Computed values

An O atom (neighbours In at 2.09 Å (which has 5 O), In at 2.14 Å (4 O), In at 2.21 Å (5 O), In at 2.21 Å (6 O)) in low-density non-crystalline InGaZnO4 (mass density 5.53 g/cm³) (defect-free, melt-quenched sample 7, broadened by 1 eV, energy scale aligned to the experimental peak of ZnO) was studied in r2SCAN with a full core hole (remark: such values missed their lab check; a learned potential made the glass), where its leading-edge position of the O K-edge XAS at σ_abs = 0.25 Mb equals 531.91 eV, its centre of gravity of the oxygen K-edge X-ray absorption spectrum over 528–548 eV equals 538.28 eV, its O K-edge XANES peak energy (peak 1 of 3) equals 533.9 eV, its photon energy of O K-edge absorption peak 2 of 3 equals 537.5 eV and its O K-edge absorption peak energy (3rd of 3 peaks) equals 540.6 eV.
Within LAK on r2SCAN+rVV10 geometries, 2H-WSe2:O (P63/mmc, 6.25% Se-site substitution, [O] = 2.0×10²¹ cm⁻³) (layered bulk, periodic dopants (q = 0), undoped r2SCAN+rVV10 cell, w/o SOC) (remark: not checked against measurements) is found to have an impurity scattering potential for electrons (rms matrix element times cell volume) at q = 1.10 Å⁻¹ and 0.03 eV from the conduction band edge of 25 eV Å³.